Calculated properties

We ran RS-DDH on monoclinic AlIn2YN4 (space group Pm, No. 6) (on the lattice of YGa2AlN4) and found that its calculated smallest valence-to-conduction band gap at the same k-point is 2.664 eV.